Calculated properties

With r²SCAN+rVV10, we obtain for polar orthorhombic Hf₀.₅Zr₀.₅O₂ (space group 29) with cation-site Ca at 6.25% and compensating O vacancies on 3.12% of the O sublattice ((001) film at +2% biaxial strain, one quasi-random Hf15Zr15Ca2O62 cell, single domain, axis 1 the long one and 3 along the polarization as counted from fluorite) (remark: not checked against measurements) an out-of-plane d33,f of a substrate-clamped film of -5.13 pm/V.
Calculations on an H atom (neighbours In at 1.71 Å (which has 3 O); nearest O at 3.06 and 3.21 Å) at an O vacancy holding two H (charge 0; as two H on metals; the missing O was bonded to 2 In and 1 Zn; nearest metals In at 2.1 Å, In at 2.5 Å, Zn at 2.5 Å, Zn at 2.6 Å and Zn at 3.7 Å) in InGaZnO₄ (amorphous, low density, 4.75 g/cm³) with HSE06 on r²SCAN geometries (remark: such values missed their lab check, which had only other elements; a learned potential made the glass) yield a nuclear quadrupole coupling constant C_Q of ²H of 0.063 MHz and a ηQ of 0.05.
Calculations on a Ga atom (bonded to 4 O; 3.27 Å from the defect) at interstitial H (charge -1; as H on metal; nearest metals Zn at 1.6 Å, In at 1.9 Å, Ga at 2.8 Å, In at 2.9 Å and In at 2.9 Å) in amorphous In-Ga-Zn-O (In:Ga:Zn = 1:2:1) with r²SCAN (remark: not checked against measurements; a learned potential made the glass; usually not the lowest form at this charge; without the cell's charged background, about 0.2 eV higher per unit of positive charge; with the core hole its sign may differ) yield an initial-state contribution to the Ga 1s binding energy shift from the average over Ga atoms in the defect-free film of -0.46 eV and an initial-state gallium 1s core-electron binding energy minus that of the same atom without the defect of -0.19 eV.
Calculations on the reaction HF(g) → HF(surface, split or whole) on rearranged form of amorphous SiO2 with OH, after adsorbing 0.7 HF per nm² (1.45 nm² cell) with HSE06//r²SCAN+rVV10 (remark: not checked against measurements; a rebuilt layer, which a real surface needn't reach; one patch of a glass that a learned potential made) yield a ΔEr averaged over coverage from 0 to this value of -1.07 eV.
Calculations on polar orthorhombic (Pca21) Hf0.5Zr0.5O2 with La on 6.25% of the cation sites, Ti on 3.12% of the cation sites and compensating vacancies on 1.56% of the O sites (stress-free, one quasi-random Zr15Hf14La2TiO63 cell, uniform polarization reversal with the polar and spacer layers swapping roles) with HSE06 on r²SCAN+rVV10 geometries yield a calculated band-gap energy (at the transition state) of 4.82 eV.
Calculations on the band of the antisymmetric N-H stretch of weakly hydrogen-bonded NH2 bonded to Si (4 modes per cell) at the reacting site before the step N-H* + SiMe3(NMe2) → N-SiMe2(NMe2)* + CH4 on (0001)-oriented β-Si₃N₄ with 6.0 NH₂ and 6.0 NH surface species per nm² (1.5 nm² cell) with rev-vdW-DF2 (remark: not checked against measurements) yield an infrared band strength per cell for out-of-plane polarisation of 15 km/mol.
With HSE06-D3(BJ)//r²SCAN+rVV10, we obtain for the reaction SiHCl3(g) → SiHCl2* + Cl* (dissociative adsorption; the two halves go to the two atoms of one dimer) at whichever two nearby dimer atoms give the lowest path (bare Ge and bare Ge) on clean Si(001)-2×1, with its top layer of Ge (2.36 nm² cell) (remark: r2SCAN+rVV10 missed its lab check on barriers) a ΔE‡ (from the adsorbed state) of 0.37 eV, an energy of the transition state above the separated reactants of -0.19 eV, a ΔE‡_rev of 1.72 eV and an overall barrier height, largest energy difference between any state and a later, higher one of 0.37 eV.
Calculations on a surface Ru atom (bonded to 9 Ru, and to Cl of the adsorbate; level with the adsorbate-free surface's top heavy atom; one of 4 alike) beside intact adsorbed HfCp2Cl2 on bare Ru(0001) (coverage 0.99 per nm²) with r²SCAN ΔSCF on r²SCAN+rVV10 geometries (remark: its lab check passed, but had no case like this; at best metastable, as a reacted form is lower) yield a Ru 3d5/2 binding energy (referenced to the Fermi level, calibrated to one measured line) of 279.70 eV, a Ru 3d5/2 CLS relative to the substrate component of -0.29 eV, a Ru 3d5/2 core-level shift excluding final-state screening, relative to the same line of the substrate of -0.24 eV and a Ru 3d5/2 final-state shift vs. the substrate line of -0.05 eV.
Calculations on wurtzite AlN with 8.33% Ca and 8.33% Zr on the cation sublattice ((0001) film at +1% biaxial strain, one quasi-random Al40Ca4Zr4N48 cell) with r²SCAN (remark: the same calculation in r2SCAN+rVV10 missed its lab check) yield a kt2 (electromechanical coupling) of 11.8 %.
Calculations on a Cl atom (bonded to 3 Cu of the surface; one of 3 alike) of reacted PCl3 (split into P (on Cu) and 3 × Cl (on Cu)) on bare Cu(111) (coverage 1.14 per nm²) with r²SCAN on r²SCAN+rVV10 geometries (remark: other products may be lower) yield a ground-state Bader charge of Cl of -0.52 e, a final-state Bader charge of Cl, including the core-hole charge of -0.01 e, a ΔN_Bader of the adsorbate (core-hole state minus ground state, overestimates charge transfer) of 0.61 and a spread of the Cl 2p3/2 initial-state shifts across like atoms (highest minus lowest) of 0.11 eV.
Calculations on a Si dangling bond (backed by two O and one Ge) with added OH near the interface of SiO2 on Ge(001) (1.1 Å into the amorphous SiO2 from interface 2) with HSE06 (remark: one site in one model) yield a total spin moment in charge state 0 of 0.00 μ_B.
Calculations on the cyclo-C(CHCH₃)CHCHCHCH adsorption structure on Ir(211) with rev-vdW-DF2 (remark: this method missed its lab check) yield an adsorbate binding energy (negative = attractive) of -3.97 eV and a formation energy w.r.t. CH₄(g) + H₂(g) of 4.31 eV.
Calculations on the first transition state in the aqueous oxidation of the Ge-Ge bond of GeHF2-GeH3 (a cluster model of germanium) by peracetic acid (3 further explicit waters, etchant at 1 mol/L, multistep oxidation; at this point: Ge-O forms and H transfer) with B3LYP-D4/C-PCM yield an internuclear distance of the scissile Ge–Ge bond to the leaving group of 2.441 Å, a magnitude of the unstable-mode frequency of 479 cm^-1, an incipient Ge–O bond length of 2.232 Å and an entering group–reaction centre–leaving group angle of 85 degrees.
With r²SCAN with HSE06 band edges + a polaron self-interaction correction, we obtain for Be replacing Al in corundum (alumina) (in the growth that favours it most, with chemical potentials relative to the elements of -4.98 eV for Be and -6.62 eV for Al) (remark: not checked against measurements) a formation energy E_f of the defect with charge 0 for a Fermi level at the top of the valence band of 2.20 eV.
Calculations on an ordered monolayer of the thiol C4H10S (R-SH → RS* + ½ H2, R = butyl) on unmodified tantalum (110) (4.35 molecules per nm², 1 per cell) with r²SCAN+rVV10 on rev-vdW-DF2 geometries (remark: not checked against measurements) yield a SAM formation energy per molecule vs the unfunctionalized surface and gas-phase precursor (negative if exothermic) of -3.32 eV and a bare-surface work function Φ0 of 5.01 eV.
Calculations on Rh on Pt's site in free-standing monolayer 1T-PtSe2 with HSE06 (remark: such sites, shapes and spins missed their lab check) yield a total spin moment, charge state +1 of 2 μ_B, a total spin moment, charge state 0 of 1 μ_B, a dNN(Rh–Se), q = 0 of 2.49 Å, a q_Bader(Rh), charge state 0 of 0.29 e, a total spin moment, charge state -1 of 0.0 μ_B and a dNN(Rh–Se), q = -1 of 2.48 Å.
Calculations on interstitially incorporated H close to where an amorphous HfO₂ film meets a single layer of WSe₂ (0.3 Å into the monolayer WSe2 from interface 1, bonded to 1 O at charge +1, bonded to 1 Hf at charge -1) with TASK (remark: one site in one model; its depth differs with its charge; the same calculation in HSE06 missed its lab check) yield a Hubbard U of the defect level, U_eff, with q = 0 as the middle charge state of -3.08 eV.
With PBE0-D3(BJ), we obtain for the gas-phase reaction Zn(NEtMe)2 → Zn(NEtMe) + NEtMe (remark: not checked against measurements) a bond-breaking enthalpy at 298 K of 280.1 kJ mol⁻¹ and a reaction entropy at a temperature of 298 K and a pressure of 1 bar of 196 J/(mol K).
With rev-vdW-DF2, we obtain for the reaction C6H6* → CHCHCHCHCHCH* on Al-terminated γ-TiAl(110) (remark: not checked against measurements) a ΔrE for separately adsorbed species of 0.41 eV.
Calculations on Al (aluminum) (Fm3̄m, No. 225) (in shear on (001) along [100], other stresses relaxed) with r²SCAN yield a minimum phonon frequency over q-points commensurate with a small supercell at a shear strain of 10.5% (excluding acoustic modes at Γ, imaginary given as negative) of 3.01 THz and a minimum phonon frequency over q-points commensurate with a small supercell at a shear strain of 14% (excluding acoustic modes at Γ, imaginary given as negative) of 2.10 THz.
With ωB97M-V//PBE0-D3(BJ), we obtain for the gas-phase reaction AlH2(OSiMe3) → AlH2 + OSiMe3 (remark: not checked against measurements) a bond-breaking enthalpy at 298 K of 566.9 kJ mol⁻¹, a G(products) − G(reactants) at 298 K and 1 bar of 523 kJ mol⁻¹, a G(products) − G(reactants) at 500 K and 1 bar of 491 kJ mol⁻¹ and a G(products) − G(reactants) at 700 K and 1 bar of 459 kJ mol⁻¹.
With r²SCAN, we obtain for HfO₂ in the polar orthorhombic Pca2_1 structure with Ca replacing 3.12% of the cations and O vacancies on 1.56% (compensating) and 1.56% (uncompensated) of the O sites (stress-free, one quasi-random Hf31CaO62 cell, uniform polarization reversal with the polar and spacer layers swapping roles) (remark: the same calculation in r2SCAN+rVV10 missed its lab check; real films switch at far lower fields) a forward intrinsic coercive field (maximum-slope estimate from the switching path) of 15.2 MV/cm and an intrinsic coercive field from the maximum slope of the switching path, backward of 11.6 MV/cm.
Calculations on Al3 Ni5 (Cmmm, No. 65) with r²SCAN+rVV10//rev-vdW-DF2 (remark: not checked against measurements) yield a harmonic-level free energy change on formation from the elements at 200 °C of -0.540 eV/atom, a harmonic-level free energy change on formation from the elements at 300 °C of -0.538 eV/atom and a harmonic-level free energy change on formation from the elements at 400 °C of -0.536 eV/atom.
With r²SCAN+rVV10, we obtain for Cl substituting for Cu at the coincidence interface of Al-terminated θ-CuAl2(001) with two sheets of graphene (one solute atom per 1.08 nm², matched at 3:20 surface cells, rotated by 15°, graphene strained by 3.5% and -0.4%) (remark: not checked against measurements; an idealized interface, with no sites tried inside the graphene) a free-surface segregation energy (substitutional, bulk CuAl₂ reference, solute on the CuAl₂ fracture face, negative = binding) of -3.07 eV.